Computed values

## tetragonal Be₂GeN₄Si (space group I-4), germanium-site iridium (Ir_Ge)
r²SCAN, against HSE06's band edges results
donor ionization energy: 2.10 eV
acceptor level above the VBM: 3.41 eV
depth ΔE of the deepest defect level from the closer of E_c and E_v: 2.10 eV

## trigonal Bi₂Mg₂Sr (space group P-3m1)
G0W0 from r²SCAN (with r²SCAN's spin-orbit coupling added) results
theoretical minimum direct band gap (G0W0+SOC): 0.83 eV
theoretical energy of the minimum direct gap above E_g in G₀W₀ with SO coupling: 0.00 eV

## (212)-oriented tetragonal AgScSn₂ surface (space group P4/mmm)
DFT (r2SCAN) results
E_vac − E_F: 4.08 eV

## orthorhombic BaGeN₂ (space group Cmce), non-spin-polarized
r²SCAN+rVV10 results
shear modulus: 31.7 GPa
Young's modulus of elasticity: 86.4 GPa